Computed values

PBEsol gives a neutral vacant La site in a sheet of lanthanum tritelluride (32 atoms per supercell) a work function Φ of 5.38 eV. PBEsol predicts that cubic ordered Al$_{0.25}$In$_{0.75}$P (space group P-43m) has an atomic volume of 24.0 Å^3/atom. r2SCAN gives HfC (space group P63/mmc) a density of electronic states g(E) within roughly 0.2 eV on either side of the Fermi level of 0.074 states/eV per atom. PBE gives an I atom occupying a Br lattice site in a sheet of Br1 Ge2 P1 (1/8 substitution) (remark: doubtful) an E$_{vac}$ − E$_{VBM}$ of 5.03 eV. optB86b-vdW gives an ultrathin sheet of 1T-titanium(IV) telluride (space group P-3m1) (N = 3 layers) a density of electronic states g(E) within roughly 0.2 eV on either side of the Fermi level of 0.486 states/eV per atom. MACE-MPA-0 (machine-learned potential) predicts that a neutral vacant P site in tetragonal ordered AlSb$_{0.5}$P$_{0.5}$ (space group P-4m2) (32-atom simulation cell, with respect to the elemental phases) has an E$_{f}$ of 3.15 eV. LDA predicts that the hexagonal rubidium graphite (10-10) surface (space group P6/mmm) (8.5 Å thick layer) has a work function Φ of 3.29 eV. LDA gives an ultrathin sheet of trigonal Hf4 S1 Se4 Te3 (space group P3m1) (N = 2 layers) (remark: doubtful) a work function Φ of 5.22 eV. PBEsol predicts that a neutral Mo vacancy in a sheet of MoSe2 (under -1% of biaxial strain in its plane, 36-atom cell) has a cell spin magnetic moment of 2 Bohr magnetons and a highest spin moment of any atom of 0.122 Bohr magnetons. PBE predicts that cubic Cd4 Cl12 K1 Rb3 (space group Im-3m) has a CBM effective mass of 0.25 m_e. MS2 gives the monoclinic Ge4 Si2 Ta3 (001) surface (space group C2) (6.7 Å thick layer) a calculated electronic band gap of 0.00 eV. r2SCAN gives Sb substituting for Si (site 11 of 13) in Si13C3 (space group Pm) (7.69% Sb) a density of electronic states g(E) within roughly 0.4 eV on either side of the Fermi level of 0.164 states/eV per atom.